First-principles data

| Compound | Case | Functional | Remark | Adsorption energy before reaction (negative if bound) [eV] | Reaction energy (from the separated reactants to the separated products) [eV] | Reaction energy (from the separated reactants to the adsorbed products, before desorption) [eV] | Desorption energy of the gaseous product [eV] |
|---|---|---|---|---|---|---|---|
| α-cristobalite SiO2(101) slab with 4.9 single Si–OH groups per square nanometer of surface | reaction O-H* + POCl3 → O-POCl2* + HCl (first ligand exchange), lateral cell size 1.63 nm² | rev-vdW-DF2//r²SCAN+rVV10 | not checked against measurements | -0.60 | -0.74 | -1.07 | 0.33 |